DFT (PBEsol) run on Pt10Tl2AsP (space group Pmmm), neutral Pt interstitial, 28-atom cell finished: density of states within about 0.4 eV of the Fermi level = 0.363 states/eV per atom
DFT (PBE) run on Ga2NAs (space group P3m1) finished: density of states within about 0.4 eV of the Fermi level = 0.135 states/eV per atom
DFT (PBE) run on LuLaTe6, 2D form (remark: doubtful) finished: density of states within about 0.4 eV of the Fermi level = 0.269 states/eV per atom
vdW-DF-C09 run on trigonal MoW2 (space group P-3m1, trigonal), neutral Mo-on-W antisite defect, supercell of 27 atoms finished: density of states within about 0.4 eV of the Fermi level = 0.530 states/eV per atom
DFT (PBE) run on monoclinic Ir3Te5Se (space group Cm, monoclinic) finished: density of states within about 0.4 eV of the Fermi level = 0.251 states/eV per atom, energy of mixing from IrTe2 and IrSe2 in the C2/m structure = -2.518 meV/atom
DFT-LDA run on monoclinic CrVTi4C4 (space group C2/m, monoclinic), neutral C vacancy (next to 1 Cr, 3 Ti and 2 V), supercell of 30 atoms finished: density of states within about 0.4 eV of the Fermi level = 0.639 states/eV per atom
DFT (PBEsol) run on monoclinic ZnAl7Th4 (space group P2/m, monoclinic), distant pair finished: density of states within about 0.4 eV of the Fermi level = 0.851 states/eV per atom, interaction energy of the pair (negative for attraction) = -0.012 eV
rev-vdW-DF2 run on cubic MoV4Ta (space group F-43m, cubic), substitutional Fe impurity at the vanadium site, sublattice concentration 1/16 (remark: doubtful: the average over energy may be far from the value at the Fermi level itself, and can even change the other way) finished: density of states within about 0.4 eV of the Fermi level = 0.683 states/eV per atom
rev-vdW-DF2 run on CeCo2Si2 (space group I4/mmm), La substituting for Ce, 1 in 5 finished: density of states within about 0.4 eV of the Fermi level = 1.148 states/eV per atom
PW91 run on Hf2Pd (space group I4/mmm) finished: density of states within about 0.4 eV of the Fermi level = 0.677 states/eV per atom
r²SCAN+rVV10 run on hexagonal TiY3O6 (space group P-62m, hexagonal), substitutional P impurity at the O site (next to 2 Ti), with 16.7% phosphorus finished: density of states within about 0.4 eV of the Fermi level = 0.001 states/eV per atom, net spin moment of the cell = 0.000 μB, largest spin moment on one atom = 0.000 μB
DFT (PBE) run on tetragonal Al6Co5Ru (space group P4/mmm, tetragonal), neutral Al-on-Co antisite defect (site 2 of 3), supercell of 24 atoms finished: density of states within about 0.4 eV of the Fermi level = 0.464 states/eV per atom, spin polarisation near the Fermi level = 6.83 %, net spin moment of the cell = 0.862 μB, largest spin moment on one atom = 0.177 μB
r²SCAN+D3(BJ) run on 1T-TiSe2 (space group P-3m1) finished: density of states within about 0.4 eV of the Fermi level = 0.232 states/eV per atom
r²SCAN+rVV10 run on orthorhombic Pb2GeSi5 (space group Cmm2, orthorhombic) finished: density of states within about 0.4 eV of the Fermi level = 0.068 states/eV per atom
DFT (PBE) run on rhombohedral V2CSi (space group R-3m, rhombohedral), substitutional N impurity at the C site, with 14.3% nitrogen finished: density of states within about 0.4 eV of the Fermi level = 0.897 states/eV per atom
WC run on LaIrSi3 (space group I4mm), Al substituting for Si (5-fold site), 16.7% Al finished: density of states within about 0.4 eV of the Fermi level = 0.328 states/eV per atom